DFT results

crystal	symmetry	case	functional	mean electron mass [electron masses]
Ge4S2SeTe	Pm	sheet, 2-layer stack	GLLB-SC	0.22